Computed values

formula & case & functional & remark & ¹⁷O NMR quadrupolar coupling parameter C_Q [MHz] \\
\hline
a-InGaZnO (In:Ga:Zn = 1:3:6) & O atom (bonded to 1 Ga and 2 Zn; 2.94 Å from the defect) at interstitial H (charge -1; as a hydroxyl; nearest metals Zn at 2.4 Å, Ga at 2.4 Å, Zn at 2.5 Å, Zn at 2.6 Å and Ga at 2.6 Å) & HSE06 on r2SCAN geometries & such values missed their lab check; a learned potential made the glass; metals trap two of the electrons, and in HSE06 such forms are almost never as stable as charge +1; includes a lasting rearrangement of the glass & 4.67 \\